Computed values

formula & symmetry & theory & result \\
\hline
SnN2Te2 & C2/m & r2SCAN+rVV10 & interband ε2 (3 eV) 8.6; interband ε2 (5 eV) 8.0 \\
Nb3InC & Cmcm, orthorhombic & r²SCAN & interband ε2 (3 eV) 17; interband ε2 (5 eV) 9.4 \\
CaAuGe2 & Cmcm, orthorhombic & r²SCAN & interband ε2 (3 eV) 15; interband ε2 (5 eV) 6.9 \\
BaMg2Ir2 & I4/mmm & r²SCAN & interband ε2 (3 eV) 17; interband ε2 (5 eV) 4.8 \\
Sr3Pt8Sn & R3m, rhombohedral & r²SCAN & interband ε2 (0.5 eV) 57; interband ε2 (0.75 eV) 42; interband ε2 (1 eV) 36; interband ε2 (1.25 eV) 24; interband ε2 (1.5 eV) 21; interband ε2 (2 eV) 25 \\
Sc3PtAl3Ge2 & P-62m, hexagonal & r²SCAN & interband ε2 (3 eV) 14; interband ε2 (5 eV) 9.6 \\
Li2CdSn & F-43m, cubic & r²SCAN & interband ε2 (3 eV) 32; interband ε2 (5 eV) 3.4 \\
Ni2Rh2Zn & C2/m & r²SCAN & interband ε2 (0.5 eV) 96; interband ε2 (0.75 eV) 74; interband ε2 (1 eV) 61; interband ε2 (1.25 eV) 54; interband ε2 (1.5 eV) 46; interband ε2 (2 eV) 30 \\
Y2NiAuC & P4/mmm, tetragonal & r²SCAN & interband ε2 (3 eV) 8.3; interband ε2 (5 eV) 5.3 \\
Sc4AlC2Bi & P-6m2, hexagonal & r²SCAN & interband ε2 (3 eV) 8.3; interband ε2 (5 eV) 7.8 \\
Cu2AuGa & Pmmn, orthorhombic & r²SCAN & interband ε2 (3 eV) 11; interband ε2 (5 eV) 5.9 \\
Ti6Pt7Al16 & Fm-3m, cubic & r²SCAN & interband ε2 (0.5 eV) 34; interband ε2 (0.75 eV) 32; interband ε2 (1 eV) 26; interband ε2 (1.25 eV) 25; interband ε2 (1.5 eV) 22; interband ε2 (2 eV) 26 \\